LAK predicts that Cd3 Se4 Sn1 (Pm-3m) has an E_form of -0.56 eV atom⁻¹.
HSE06 hybrid DFT predicts that C4 Hf1 Si2 Ta1 (P3m1) has an E_form of -0.09 eV atom⁻¹.
r2SCAN+SOC gives Ti3N4 (R-3m) an E_form of -1.49 eV atom⁻¹.
HSE06 hybrid DFT predicts that Be1 Cd1 Ge1 Te4 (I-4) has an E_form of -0.32 eV atom⁻¹.